First-principles data

## Si-I, complex formed by a C interstitial defect and substitutional S (C_i–S_Si), charge +1, spin 1/2, about Cs symmetry, nucleus: S with 1 C at 1.74 Å and 2 Si at 2.26 Å, part of the defect, 1.74 Å from the atom with the most spin
hybrid DFT (HSE06) results
quadrupole coupling constant (QCC) eQV_zz/h for sulfur-33: 30.3 MHz
EFG asymmetry parameter η: 0.31
site spin magnetisation (Voronoi-cell integration): 0.014 electrons
local s-channel spin population (PAW-sphere projection): -0.002 electrons
PAW-sphere p spin population of the atom: -0.014 electrons
d-orbital spin population in the atom's PAW sphere: 0.017 electrons